Simulation summary

| crystal | system | method | result |
|---|---|---|---|
| second transition state in the aqueous oxidation of the Si-Ge bond of Si(OSiH3)(GeH3)2-GeH3 (a cluster model of SiGe under its native oxide) by HO2⁻ | 3 further explicit waters, etchant at 1 mol/L, multistep oxidation; at this point: Ge-O forms, Si-Ge breaks, O-O breaks and H transfer | ωB97M-V/SMD//B3LYP-D4 | Wiberg bond index of the Si–Ge bond to the leaving group 0.62; partial charge on the central Si from IAO population analysis 0.88 e; IAO-derived partial atomic charge on the Ge being displaced 0.07 e |
| third transition state for Si–Ge bond cleavage in SiH(GeH₃)(SiH₃)-GeH₃ (SiGe cluster model) by HF in water | 3 further explicit waters, etchant at 1 mol/L, associative path; at this point: H transfer | ωB97M-V/SMD//B3LYP-D4 | Wiberg bond index of the Si–Ge bond to the leaving group 0.04; partial charge on the central Si from IAO population analysis 0.73 e; IAO-derived partial atomic charge on the Ge being displaced -0.12 e |
| second activated complex formed as water breaks the Si–Ge bond of Si(GeH₃)(OH)₂-GeH₃ (a cluster mimicking SiGe) with the help of NH₃ in an aqueous medium | 3 further explicit waters, etchant at 1 mol/L, associative path; at this point: Si-Ge breaks and H transfer | ωB97M-V/SMD//B3LYP-D4 | Wiberg bond index of the Si–Ge bond to the leaving group 0.70; partial charge on the central Si from IAO population analysis 1.28 e; IAO-derived partial atomic charge on the Ge being displaced -0.05 e |
| first intermediate in the cleavage of the Si–Ge bond of the SiGe cluster model SiH₃-GeH₃ by HF₂⁻ in water | 3 further explicit waters, etchant at 1 mol/L, associative path; at this point: adduct | ωB97M-V/SMD//B3LYP-D4 | Wiberg bond index of the Si–Ge bond to the leaving group 0.82; partial charge on the central Si from IAO population analysis 0.67 e; IAO-derived partial atomic charge on the Ge being displaced 0.04 e; bond order (Wiberg) of the new Si–F linkage 0.27 |
| second intermediate in the aqueous cleavage of the Si-Ge bond of SiH(GeH3)(SiH3)-GeH3 (a cluster model of SiGe) by F⁻ | 3 further explicit waters, etchant at 1 mol/L, associative path; at this point: with the bond broken and a new group on the center | ωB97M-V/SMD//B3LYP-D4 | Wiberg bond index of the Si–Ge bond to the leaving group 0.08; partial charge on the central Si from IAO population analysis 0.68 e; IAO-derived partial atomic charge on the Ge being displaced -0.29 e; bond order (Wiberg) of the new Si–F linkage 0.51 |
| intermediate in the aqueous oxidation of the Si-Ge bond of Si(OSiH3)2(GeH3)-GeH3 (a cluster model of SiGe under its native oxide) by HO2⁻ | 3 further explicit waters, etchant at 1 mol/L, multistep oxidation; at this point: adduct | ωB97M-V/SMD//B3LYP-D4 | Wiberg bond index of the Si–Ge bond to the leaving group 0.87; partial charge on the central Si from IAO population analysis 1.18 e; IAO-derived partial atomic charge on the Ge being displaced 0.13 e |
| first transition state in the aqueous cleavage of the Si-Ge bond of Si(OSiH3)2(GeH3)-GeH3 (a cluster model of SiGe under its native oxide) by water | 3 further explicit waters, in pure water, direct path with no adduct; at this point: Si-O forms, Si-Ge breaks and H transfer | ωB97M-V/SMD//B3LYP-D4 | Wiberg bond index of the Si–Ge bond to the leaving group 0.10; partial charge on the central Si from IAO population analysis 1.49 e; IAO-derived partial atomic charge on the Ge being displaced -0.38 e; Si-O Wiberg bond order (forming bond) 0.60 |
| the first transition state in the aqueous cleavage of the Si-Ge bond of SiH(GeH3)2-GeH3 (a cluster model of SiGe) by F⁻ | 3 further explicit waters, etchant at 1 mol/L, associative path; at this point: Si-F forms | ωB97M-V/SMD//B3LYP-D4 | Wiberg bond index of the Si–Ge bond to the leaving group 0.97; partial charge on the central Si from IAO population analysis 0.33 e; IAO-derived partial atomic charge on the Ge being displaced 0.22 e; Si-F Wiberg bond order (forming bond) 0.16 |